crystal, symmetry, method, density of electronic states at εF [per eV per atom]
AuTi4N2S, P-6m2, DFT (r2SCAN), 0.71
RhRuCr2, "Cm, monoclinic", DFT (r2SCAN), 0.72
In2Pd2Ba, "I4/mmm, tetragonal", DFT (r2SCAN), 0.47
ZrCr2Li3S6, "C2/m, monoclinic", DFT (r2SCAN), 0.42
PdIrTi4, "P4/mmm, tetragonal", DFT (r2SCAN), 0.53
NbCa3O6, "R-3, rhombohedral", DFT (r2SCAN), 0.75
Cm2AuP2O, "C2/m, monoclinic", DFT (r2SCAN), 0.033
Co2NpGe2, "I4/mmm, tetragonal", DFT (r2SCAN), 0.51
Pt2Rh3Mo4, "C2/m, monoclinic", DFT (r2SCAN), 0.70
In3CuSr2, "Fmmm, orthorhombic", DFT (r2SCAN), 0.51
PdMoTi6, "I4/mmm, tetragonal", DFT (r2SCAN), 1.13
CrMn2Pd9, P4/mmm, DFT (r2SCAN), 0.94
niobium subnitride (Nb2N), "Pnnm, orthorhombic", DFT (r2SCAN), 0.45
ScCrP, P-62m, DFT (r2SCAN), 0.48
ZnPd8Mg2, "P4/mmm, tetragonal", DFT (r2SCAN), 0.80
Sc4BiPSe2, P2/m, DFT (r2SCAN), 0.47
NaBi6O20As4, "P-1, triclinic", DFT (r2SCAN), 0.31
Al2Au4La3, "C2/m, monoclinic", DFT (r2SCAN), 0.71
Ga4Cu3RhSr2, "P-4m2, tetragonal", DFT (r2SCAN), 0.47
Ca2Rh3Ir2B4, Fmmm, DFT (r2SCAN), 0.33
La3Zn3Ge, Imm2, DFT (r2SCAN), 0.78
Sr8As5S, "I-4, tetragonal", r2SCAN+rVV10, 0.56
AlAu6Ag3, "P21/m, monoclinic", DFT (r2SCAN), 0.28
Ca4Pd3Pt, P4/mmm, DFT (r2SCAN), 0.30
RhPt5Zn6, P2/m, DFT (r2SCAN), 0.24
AuPtZrMg, "F-43m, cubic", DFT (r2SCAN), 0.52
ErPtGa, Pnma, DFT (r2SCAN), 0.46
CoTa4As, "P4/mcc, tetragonal", DFT (r2SCAN), 0.39
UPtCsSe3, "Cmcm, orthorhombic", r2SCAN+rVV10, 0.41
Al8Sc3Y, "P3m1, trigonal", DFT (r2SCAN), 0.56
Bi3Au2Ca3, "Cmcm, orthorhombic", r2SCAN+rVV10, 0.33
InPdSc2, "P4/mmm, tetragonal", DFT (r2SCAN), 0.60